1. gaseous TiOBr2, name: dibromooxotitanium: binary-encounter-Bethe (BEB) theory on Hartree-Fock orbitals with an ωB97M-V threshold (remark: not checked against measurements; Hartree-Fock's electronic state may differ from DFT's) peak electron-impact total ionization cross section (TICS) 11.7 Å², electron energy at which the ionization cross section peaks 70 eV
2. sinoite (disilicon dinitride oxide), point defect $\mathrm{N_{O}}$, charge 0, spin 1/2, about Cs symmetry, nucleus: Si with 1 O at 1.62 Å and 3 N at 1.72 to 1.73 Å, 3.87 Å from the atom with the most spin, mean of 2 alike: HSE06 (remark: the isotropic part lacks core polarization) weakest principal silicon-29 hyperfine coupling 0.68 MHz, median-magnitude eigenvalue of A(²⁹Si) 1.56 MHz, ²⁹Si HF tensor principal value A$_{ii}$ (largest in magnitude) 1.59 MHz
3. amorphous InGaZnO4 of low density (5.24 g/cm³), O atom (neighbours In at 2.09 Å (which has 4 O), In at 2.20 Å (6 O), In at 2.28 Å (5 O), In at 2.33 Å (6 O); 3.49 Å from the defect) at an O vacancy (charge +1; the missing O was bonded to 1 In, 1 Ga and 1 Zn; nearest metals Ga at 1.7 Å, In at 2.2 Å, Zn at 3.0 Å, Zn at 3.4 Å and Zn at 3.8 Å): r2SCAN (remark: a learned potential made the glass; this form is never the stable one in HSE06) s-orbital spin population in the atom's PAW sphere 0.003 electrons, p-projected spin density integrated over the atomic PAW sphere 0.057 electrons
4. CF$_2$C(O)CC(CF)O(ads) → CF$_2$C(O)CCO(ads) + CF(ads) on Cu(111): harmonic transition-state theory on RPBE//rev-vdW-DF2 log10 k$_{fwd}$ (s⁻¹) at 200 °C 0.9, log10 k$_{fwd}$ (s⁻¹) at 300 °C 3.0, log10 k$_{fwd}$ (s⁻¹) at 400 °C 4.4, log10 of the backward rate constant in site⁻¹ s⁻¹ at 300 °C and unit coverages -0.1
5. N-adsorbed Al(110) (θ = 8.9 N/nm², initially adsorbate-free surface), reaction N(g) → N(surface), periodic surface cell, 0.90 nm² in area: RPBE//r2SCAN+rVV10 (remark: r2SCAN+rVV10 missed its lab check; a rebuilt layer, which a real surface needn't reach) mean reaction energy between zero coverage and this coverage -6.43 eV
6. CH$_3$C(O)O(a) → CH$_2$C(O)O(a) + H(a) on the Ir(111) surface with a preadsorbed oxygen density of 9.7 atoms/nm², slab area 1.03 × 10⁻¹⁴ cm² per cell: r2SCAN+rVV10//rev-vdW-DF2 (remark: the same calculation in rev-vdW-DF2 missed its lab check on clean surfaces' barriers; the barrier may be too high, as the path starts above the reactants' lowest state; the layer rearranges into a higher form than its reference, and a lower one may exist; the search may have missed a lower arrangement of the layer) ΔΔE_TS (covered − clean, each vs. gas phase) 1.54 eV
7. amorphous Ga-Zn oxide (Ga:Zn = 5:1), Ga atom (bonded to 4 O at 1.83 to 1.92 Å), defect-free, quenched sample 2: LAK on r2SCAN geometries (remark: such values missed their lab check; a learned potential made the glass) ⁷¹Ga C_Q -11.3 MHz
8. gaseous HfF3(NH2)⁻, doublet, anion of: amidotrifluorohafnium: ωB97X-D3(BJ) sum of Hirshfeld atomic spin populations over the amido ligand 0.03
9. originally adsorbate-free bixbyite In$_2$O$_3$(111) following oxygen-to-chlorine exchange (1.7 O removed per nm², 2 Cl added per O removed), reaction O(surface) + Cl2(g) → 2 Cl(surface) + 1/2 O2(g), periodic surface cell, 1.78 nm² in area: r2SCAN+rVV10 (remark: not checked against measurements) mean reaction energy between zero coverage and this coverage -2.54 eV
10. corundum (alumina), $\mathrm{N_{O}}$-$\mathrm{F_{O}}$ complex, charge 0, atom: F with 4 Al at 1.87 to 2.26 Å, part of the defect: r2SCAN ground-state q$_{Bader}$(F) -0.94 e
11. dissociation of adsorbed C$_2$H$_6$ into 2 adsorbed CH$_3$ on the Si-terminated tetragonal WSi$_2$(112) surface: RPBE//rev-vdW-DF2 (remark: the reactant is unbound in this method, so this means little) activation barrier relative to the adsorbed reactant 2.03 eV
12. the gas-phase dissociative electron attachment e⁻ + TaCl4(NC4H8) → TaCl4⁻ + NC4H8, ligand: pyrrolidino: ωB97M-V//ωB97X-D3(BJ) (remark: not checked against measurements; a ground state's spin is unsure) reaction threshold energy from thermochemistry at 0 K 1.32 eV
13. orthorhombic Pca2_1 ZrO$_2$ doped with Ge on 3.12% of the cation sites, with uncompensated vacancies on 3.12% of the O sites, zero stress, single Zr$_{31}$GeO$_{62}$ SQS, single domain, axis 1 ∥ long axis, axis 3 ∥ P (fluorite reference): LDA (remark: not checked against measurements) elastic modulus C11 369 GPa, elastic modulus C22 353 GPa, elastic modulus C33 335 GPa, elastic modulus C23 119 GPa, elastic modulus C13 119 GPa, elastic modulus C12 153 GPa
14. amorphous SiO$_2$ film surface with an areal OH density of 4.1/nm², reaction [C4H9O3P]H* + HfCl4 → [C4H9O3P]HfCl3* + HCl at a full inhibitor layer of butylphosphonic acid (bound by BuPO3H2 + OH* → PC4H10O3* + H2O; 3.4 per nm²), 1.45 nm² of surface per supercell: r2SCAN+rVV10 (remark: not checked against measurements; a chelated product may be lower; one patch of a glass that a learned potential made; the separated products may be too high; the slab has a lower form) overall energy change of reaction from isolated reactants to isolated products -0.82 eV
15. gas-phase dissociation SiH(OEt)2 → Si(OEt)2 + H: ωB97M-V//ωB97X-D3(BJ) (remark: not checked against measurements) bond strength (BDE, 0 K) 1.56 eV
16. fluorite-type cobalt disilicide, $\mathrm{V_{Si}}$-$\mathrm{Ge_{Si}}$ complex, at the lowest point of the migration energy curve: PBEsol (remark: a rival form or path lies close; not checked against measurements) trace of the relaxation volume tensor -2.1 Å³